Computed values

| formula | space group | system | method | remark | result |
|---|---|---|---|---|---|
| Nd2Fe15Co2 | #166 | - | r2SCAN | - | Co–Co nearest-neighbor distance 2.33 Å; Fe–Fe nearest-neighbor distance 2.46 Å; first-neighbor distance r(Nd–Fe) 3.06 Å |
| RuZn15 | P-6m2 | 99Ru Mössbauer spectrum | r2SCAN | - | Ru isomer shift δ (vs. Ru metal) -0.63 mm/s; Ru Mössbauer quadrupole coupling constant e²qQ -0.15 mm/s; electric field gradient V_zz at Ru -1.99 ×10²¹ V/m²; EFG asymmetry (Ru) 0.00 |
| C17H17ClO4 | #2 | - | r2SCAN+rVV10 | - | energy offset between the first and second valence bands 0.00 eV |
| Ba2BN2H | #62 | - | r2SCAN | - | first-neighbor distance r(B–N) 1.34 Å; first-neighbor distance r(Ba–H) 2.66 Å |
| Y4Mg | #166 | - | r2SCAN | - | average Bader volume of Y 30.7 Å³; average Bader volume of Mg 33.1 Å³ |
| RbFeZrSe3 | #11 | - | r2SCAN+rVV10 | - | average volume per atom 26.0 Å^3/atom |
| RhPtSn2 | Pmc21 | - | r2SCAN | metallic, and in good metals electrons carry most of the heat | B/G ratio 2.53; longitudinal sound velocity v_L 3.95 km s⁻¹; transverse elastic wave velocity v_t 2.01 km s⁻¹; average sound speed v_avg 2.25 km s⁻¹; Debye temperature T_D 250 K; theoretical minimum κ_L 0.62 W m⁻¹ K⁻¹ |
| TiPd9Sn2 | P4/mmm | - | r2SCAN | - | average Bader volume of Ti 9.6 Å³; average Bader volume of Pd 16.3 Å³; average Bader volume of Sn 15.5 Å³ |